First-principles data

Task: estimate the HSE06 hybrid DFT result for O substituting for F (1-fold site) in PdF4 (Fdd2) (12.5% O) (remark: doubtful).
Answer: computed widest gap in the density of states around EF 2.314 eV, computed E_LUMO − E_HOMO 2.314 eV, cell spin magnetic moment 1 Bohr magnetons and largest local magnetic moment (spin contribution) 0.888 Bohr magnetons

Q: What does r²SCAN+rVV10 give for substitutional gallium on the tin site (next to 3 S and 3 Te) in Pb4Sn2S3Te3 (#156) (1/6 substitution)?
A: The substitution energy is 0.57 eV.

Task: estimate the PBEsol+D3(BJ) result for a neutral iodine vacancy (next to 1 Cl and 1 I) in ICl (#8) (32-atom simulation cell, I-rich chemical potentials) (remark: doubtful: it includes the strain energy of another functional's geometry).
Answer: E_form 1.48 eV

Q: What does AK13 give for MgCd4BeS3Te3 (#8)?
A: The strong optical absorption onset E_onset at 10 μm⁻¹ is 3.490 eV, the reflectance R at λ = 589 nm is 17.48 %, the refractive index at 589 nm is 2.437, the optical constant k at λ = 589 nm is 0.000, the refractive index at 193 nm is 2.278 and the optical constant k at λ = 193 nm is 1.502.

Q: What does TM give for Mg12AuIn3 (#123)?
A: The density of electronic states g(E) within roughly 0.4 eV on either side of the Fermi level is 0.429 states/eV per atom.

Q: What does r2SCAN meta-GGA give for Ti3Ir2NiInAl2 (#38)?
A: The ΔEf is -0.76 eV/atom.

Q: What does r2SCAN meta-GGA give for BaMoF6 (#166)?
A: The net magnetization is 0.25 μB per atom.

Q: What does r²SCAN+rVV10 give for LaCoIr (#74)?
A: The density of electronic states g(E) within roughly 0.4 eV on either side of the Fermi level is 1.071 states/eV per atom.